| Compound | Space group | Theory | Formation enthalpy [eV/atom] | measured |
|---|---|---|---|---|
| cesium copper aluminum silicide (CsCuAl3Si) | P4/nmm, tetragonal | r²SCAN+rVV10 | -0.16 | - |
| bismuth aluminum sulfide (BiAlS3) | Cm, monoclinic | r²SCAN+rVV10 | -0.83 | - |
| Pt4AgSn5 intermetallic | Cmcm, orthorhombic | r²SCAN | -0.46 | - |
| MgP2Si | P41212, tetragonal | r²SCAN | -0.46 | - |
| matlockite (ClFPb) | - | r²SCAN+rVV10 | -2.09 | formation enthalpy = -534.7 kJ/mol, or -1.847 eV/atom (298 K) |
| rock-salt YN | Fm-3m | r²SCAN | -1.96 | formation enthalpy = -71.5 kcal/mol (fcc, 298 K) |
| Li7Ti12CuB32Cl | R3m | r²SCAN | -0.88 | - |
| Rb3PO4 | Pmmn | r²SCAN | -2.34 | - |
| RuSSb | P21/c, monoclinic | r²SCAN+rVV10 | -0.55 | - |
| zinc beryllium sulfide (Zn24Be3S26) | Cm, monoclinic | r²SCAN | -0.93 | - |
| potassium lithium oxide (KLiO) | P4/nmm, tetragonal | r²SCAN | -1.56 | - |
| Pr3SbSe3 | C2 | r²SCAN+rVV10 | -1.98 | - |
| Ba3MgSn3 intermetallic | Pmmn, orthorhombic | r²SCAN | -0.77 | - |
| Sc3AsS3 | Pm-3m | r²SCAN | -1.88 | - |
| S5SeW3 | Cmc21, orthorhombic | HSE06+D3 | -0.86 | - |
| yttrium aluminum carbide (YAl3C3) | P63mc, hexagonal | r²SCAN | -0.37 | - |
| Mg8Mo16O55Te | P1 | HSE06 | -2.12 | - |
| CH | P-3m1 | r²SCAN+rVV10 | -0.12 | - |
| CoBi3 intermetallic | P21/c, monoclinic | r²SCAN+rVV10 | 0.13 | - |
| lanthanum zinc oxide (La2ZnO4) | P42/ncm, tetragonal | HSE06 | -2.88 | - |
| CsVF3 | P63/mmc | r²SCAN+U | -3.02 | - |
| ScIr7 intermetallic | Fm-3m, cubic | r²SCAN | -0.39 | - |
| CrAs | P63/mmc | r²SCAN | -0.40 | - |
| Zr2Ru4PbSn intermetallic | P4/mmm, tetragonal | r²SCAN | -0.49 | - |
| cesium copper zirconium telluride (CsCuZrTe3) | Cmcm, orthorhombic | r²SCAN+rVV10 | -0.98 | - |
| BeAl2SnAs4 | Pmn21 | r²SCAN+rVV10 | -0.42 | - |
| thallium copper vanadium selenide (Tl2CuVSe4) | C2221, orthorhombic | r²SCAN+rVV10 | -0.59 | - |
| GeMg3S4 | Pmmn, orthorhombic | HSE06 | -1.14 | - |
| cobalt tungsten nitride (Co2WN3) | Cmc21, orthorhombic | r²SCAN | -0.09 | - |
| Ac2Co intermetallic | Pnma, orthorhombic | r²SCAN | 0.17 | - |
| BaCaIn2Pd3PtTl2 | Pm, monoclinic | PBEsol | -0.52 | - |
| ScNi3Cu2 intermetallic | P63mc, hexagonal | r²SCAN | -0.23 | - |